We ran TM on intermetallic Nb2Fe2In in P4/mbm and found that its N(E) within ~0.2 eV of E_F is 0.806 states/eV per atom.

We ran PBEsol on NaMoTl2F6 (sodium molybdenum thallium fluoride) in Fm-3m and found that its magnetic moment is 0.30 Bohr magnetons per atom.

When Heusler TiFe2Ga ((001) plane strained biaxially by -0.75%) is calculated with PBEsol (remark: doubtful: the cells may differ in a second way, such as a distortion that only some of them made, so their differences needn't come from the stated change), the N(E) within ~0.2 eV of E_F is 0.859 states/eV per atom.

We ran AM05 on ordered La2Ni3AuSi0.5Ge3.5 in I-42m and found that its N(E) within ~0.4 eV of E_F is 0.579 states/eV per atom.

When Sr10N4SeS3 in P1 (-2% biaxial strain in the (010) plane) is calculated with PBEsol, the CBM effective mass is 0.28 m_0.

When BiAs2GaSe2Te4 in Pm is calculated with rev-vdW-DF2, the enthalpy of formation is -0.11 eV per atom.

We ran SevenNet-l3i5 (machine-learned potential) on IrRu8 in I4/mmm and found that its B_0 is 327 GPa.

We ran LDA on PtOF3 in C2/m (constrained to the NiOF3 lattice) and found that its N(E) within ~0.2 eV of E_F is 1.064 states/eV per atom.